First-principles data

Mo₃Al (space group Pm3̄n, cubic), Y in solid solution, rich limits set by the pure elements or spontaneous vacancies, ignoring other compounds
functional: r²SCAN
remark: this method missed its lab check
equilibrium activation energy for diffusion by the Mo vacancy mechanism, relative to its most stable site (Mo-rich limit): 6.31 eV
Q (V_Mo mechanism, equilibrium, Al-rich, from the most stable site): 5.97 eV